Simulation summary

Task: estimate the r²SCAN result for Zn substituting for Al (site 3 of 5) in GaAl5P3As3 in P3m1 (1 in 20).
Answer: a 3.933 angstrom, c-axis lattice parameter 19.38 angstrom, average nearest-neighbor distance at the 4-coordinate dopant site 2.420 angstrom and per-atom volume change ΔV/V0 -0.121 %

Task: estimate the r²SCAN result for the (100) surface of BCT-ZnO (5.5 Å thick film).
Answer: surface formation energy 0.70 J m-2

Q: What does HSE give for the (100) surface of ZnHg2TeS2 in Imm2 (8.6 Å thick film)?
A: The VBM depth below vacuum is 6.08 eV.

Q: What does GGA-PBE give for InCu3O2 in P2?
A: The atomic volume is 16.2 A^3/atom.